rhombohedral La2MnNiO6 (R-3), Mg substituting for Ni, 1 in 4
functional: PBEsol+DMFT
largest local d moment surviving at long times in the paramagnet: 2.964 μ_B
instantaneous d-shell moment (maximum over sites): 3.156 μ_B

Mn4Pt2CuAg (C222, no. 21)
functional: PBEsol+DMFT
remark: not the ground state
largest local d moment surviving at long times in the paramagnet: 3.884 μ_B
instantaneous d-shell moment (maximum over sites): 3.981 μ_B